At the DD-r²SCAN level, substitutional phosphorus on the silicon site (P_Si) in ZrSiO4 [I4_1/amd] (net spin 1 μB at charge -2 and 0 μB at charge -3, in a metastable form at charge -2) (remark: it has rearranged away from the named sites; one charge is never the lowest (negative U); such values missed their lab check) shows a 0 K emission peak width (FWHM) for capture of a VBM hole by the -3 charge state of 0.57 eV.
According to HSE06, a lutetium–vacancy defect pair (Lu_Hf–V_O) in monoclinic HfO2 [P2_1/c] (on the O site with 3 Hf neighbours at a mean 2.08 Å, net spin 0 μB at charge -1 and 1 μB at charge -2) (remark: the pair isn't bound at some charges; the host also self-traps holes; such values missed their lab check) has a 0 K emission peak width (FWHM) for capture of a VBM hole by the -2 charge state of 0.48 eV.
According to r²SCAN, Se on Si's site next to interstitial Ni in diamond cubic Si [Fd-3m] (net spin 1 μB at charge +1 and 0 μB at charge 0) (remark: such values missed their lab check) has a free-to-bound emission linewidth at 0 K (electron capture in charge state +1) of 0.05 eV and a 0 K emission peak width (FWHM) for capture of a VBM hole by the 0 charge state of 0.06 eV.
At the HSE06 level, substitutional sodium (Na_C) in diamond (C) (net spin 0 μB at charge +1 and 1 μB at charge 0, in a metastable form at charge 0) (remark: the spin is unsure; may be a broken-symmetry spin state; such values missed their lab check) shows a free-to-bound emission linewidth at 0 K (electron capture in charge state +1) of 0.13 eV and a 0 K emission peak width (FWHM) for capture of a VBM hole by the 0 charge state of 0.18 eV.